Calculated properties

Within LDA, an isolated sheet of Bi5 Sb1 Se7 Te2 (remark: doubtful: it includes the strain energy of another functional's geometry) is found to have an energy of mixing from Bi5SbTe9 and Bi5SbSe9 as such sheets of 29.25 meV/atom.